Simulation summary

one adsorbed Zr atom on an Mo(110) substrate
functional: r²SCAN+rVV10
d(ad–Mo), shortest, most stable site: 2.63 Å
vertical distance above the outermost atom of the clean surface, at the minimum-energy site: 2.08 Å
Bader charge at the preferred adsorption site: 0.80 e
abs(μ$_{spin}$) on the adatom (Hirshfeld, lowest site): 0.64 Bohr magnetons